Computed values

With r2SCAN, we obtain for Ba$_{2}$AuAl$_{7}$ (P-4m2) a real part ε$_{1}$ of the complex permittivity for 633 nm light of 0.75 and an optical dielectric constant (imaginary part, 633 nm) of 30.
Calculations on Fe$_{2}$CoAlC (P4/mmm) with r2SCAN yield a real part ε$_{1}$ of the complex permittivity for 633 nm light of 3.0 and an optical dielectric constant (imaginary part, 633 nm) of 13.
With r2SCAN, we obtain for Zr4PdPt (P4/mcc) a real part ε$_{1}$ of the complex permittivity for 633 nm light of -6.2 and an optical dielectric constant (imaginary part, 633 nm) of 22.
With r2SCAN, we obtain for Fe$_{2}$CoB$_{2}$ (P4/mbm) a real part ε$_{1}$ of the complex permittivity for 633 nm light of 1.5 and an optical dielectric constant (imaginary part, 633 nm) of 20.
Calculations on HfFe$_{4}$B (P6/mmm) with r2SCAN yield a real part ε$_{1}$ of the complex permittivity for 633 nm light of -0.49 and an optical dielectric constant (imaginary part, 633 nm) of 26.
Calculations on ZrCoAl (Pnma) with r2SCAN yield a real part ε$_{1}$ of the complex permittivity for 633 nm light of -1.1 and an optical dielectric constant (imaginary part, 633 nm) of 27.
Calculations on TbPtSi (Pnma) with r2SCAN yield a real part ε$_{1}$ of the complex permittivity for 633 nm light of 1.3 and an optical dielectric constant (imaginary part, 633 nm) of 15.
Calculations on Ba$_{2}$Rh$_{3}$InSn$_{4}$ (P-4m2) with r2SCAN yield a real part ε$_{1}$ of the complex permittivity for 633 nm light of -5.8 and an optical dielectric constant (imaginary part, 633 nm) of 16.
With r2SCAN, we obtain for Mg$_{6}$Pt$_{5}$Cu (P2/m) a real part ε$_{1}$ of the complex permittivity for 633 nm light of -11 and an optical dielectric constant (imaginary part, 633 nm) of 16.
With r2SCAN, we obtain for Sr$_{2}$CuAu$_{4}$Ga$_{3}$ (P-4m2) a real part ε$_{1}$ of the complex permittivity for 633 nm light of -12 and an optical dielectric constant (imaginary part, 633 nm) of 16.
Calculations on ZrCuGaGe (P4/nmm) with r2SCAN yield a real part ε$_{1}$ of the complex permittivity for 633 nm light of 0.22 and an optical dielectric constant (imaginary part, 633 nm) of 13.
With r²SCAN+rVV10, we obtain for InGeTe3 (P21/m) a real part ε$_{1}$ of the complex permittivity for 633 nm light of 10 and an optical dielectric constant (imaginary part, 633 nm) of 15.
With r2SCAN, we obtain for Pd$_{6}$ZnAl (Cmmm) a real part ε$_{1}$ of the complex permittivity for 633 nm light of -2.5 and an optical dielectric constant (imaginary part, 633 nm) of 20.
Calculations on Hf$_{2}$Au$_{2}$Zn$_{15}$ (R-3m) with r2SCAN yield a real part ε$_{1}$ of the complex permittivity for 633 nm light of 0.93 and an optical dielectric constant (imaginary part, 633 nm) of 23.
With r2SCAN, we obtain for YGa$_{2}$Si (P4/mmm) a real part ε$_{1}$ of the complex permittivity for 633 nm light of -12 and an optical dielectric constant (imaginary part, 633 nm) of 26.
Calculations on Sr$_{3}$Rh$_{4}$Pb$_{13}$ (Pm-3n) with r2SCAN yield a real part ε$_{1}$ of the complex permittivity for 633 nm light of -6.7 and an optical dielectric constant (imaginary part, 633 nm) of 23.
With r2SCAN, we obtain for Rb$_{2}$CdPuO$_{6}$ (Fm-3m) a real part ε$_{1}$ of the complex permittivity for 633 nm light of 5.3 and an optical dielectric constant (imaginary part, 633 nm) of 0.40.
With r2SCAN, we obtain for HfCuZn$_{11}$ (C2/m) a real part ε$_{1}$ of the complex permittivity for 633 nm light of 0.16 and an optical dielectric constant (imaginary part, 633 nm) of 24.
Calculations on Ba$_{2}$Sr$_{3}$Ga$_{5}$Sn (P-6m2) with r2SCAN yield a real part ε$_{1}$ of the complex permittivity for 633 nm light of 3.4 and an optical dielectric constant (imaginary part, 633 nm) of 18.
Calculations on Rh$_{6}$ZnIn$_{5}$ (Cmmm) with r2SCAN yield a real part ε$_{1}$ of the complex permittivity for 633 nm light of -0.06 and an optical dielectric constant (imaginary part, 633 nm) of 19.
Calculations on CaPdSi$_{3}$ (I4mm) with r2SCAN yield a real part ε$_{1}$ of the complex permittivity for 633 nm light of 1.3 and an optical dielectric constant (imaginary part, 633 nm) of 12.
Calculations on Ac2BiHO (I-4m2) with r2SCAN yield a real part ε$_{1}$ of the complex permittivity for 633 nm light of 15 and an optical dielectric constant (imaginary part, 633 nm) of 5.0.
Calculations on Y2FeCo3Si4 (P-4m2) with r2SCAN yield a real part ε$_{1}$ of the complex permittivity for 633 nm light of -1.8 and an optical dielectric constant (imaginary part, 633 nm) of 14.
Calculations on MgSc$_{3}$S$_{4}$ (I4/mmm) with r2SCAN yield a real part ε$_{1}$ of the complex permittivity for 633 nm light of -4.1 and an optical dielectric constant (imaginary part, 633 nm) of 2.4.